DFT results

TiGe (space group Pnma), with the lattice vectors of ZrGe
functional: HSE
computed E_gap: 0.0 eV

D019 Fe3Sn
functional: r²SCAN
cell parameter a: 5.484 Å
c lattice constant: 4.353 Å
density ρ: 8.385 g/cc
mean NN distance: 2.545 Å
shortest Sn–neighbor distance in the first coordination shell: 2.746 Å
longest Sn bond length in the first coordination shell: 2.784 Å
experimental value: a = 5.46, c = 4.36 Å (DO19)

Pt5Ga (space group P-62m)
functional: GGA-PBEsol
elastic stiffness constant C33: 339.0 GPa
elastic stiffness constant C44: 35.95 GPa
Poisson's ratio (Voigt–Reuss–Hill average): 0.410
longitudinal sound speed in the polycrystalline material: 4.072 km/s
transverse wave speed cT in a polycrystalline solid: 1.589 km/s
Debye temperature from elastic constants: 217.8 K

ScCd2 (space group P6/mmm)
functional: RPA@r²SCAN
remark: doubtful: it includes the strain energy of another functional's geometry
ΔHf: -0.2 eV/atom